Simulation summary

At the v2-sregTM level, TiIr in Pm-3m (at 8 GPa) shows an electronic DOS in a window of about ±0.2 eV centered on the Fermi energy of 1.688 states/eV per atom.
According to HISS, Pd5Ag2Te in I4mm (+2.4% uniaxial strain along [001]) has an electronic DOS in a window of about ±0.2 eV centered on the Fermi energy of 0.227 states/eV per atom, a total energy per atom referenced to zero strain of 2.133 meV/atom and a uniaxial normal stress (compression negative) of 1.376 GPa.
At the DFT-r2SCAN level, La5Ga4 in C2/m shows an electronic DOS in a window of about ±0.2 eV centered on the Fermi energy of 0.773 states/eV per atom.
According to TM, Ag1 Co1 In1 Sb1 in Pmn2_1, no. 31 has an electronic DOS in a window of about ±0.2 eV centered on the Fermi energy of 0.449 states/eV per atom.